gaseous ReH3⁻, quartet, anion of: rhenium trihydride by ωB97X-D3(BJ) (remark: the ion may have a lower form) -> shortest distance from the central rhenium atom to a ligand hydrogen atom 1.693 Å, longest center-to-ligand Re–H distance 1.808 Å, min ∠H-Re-H 69 deg, largest angle subtended at Re by two H atoms 145 deg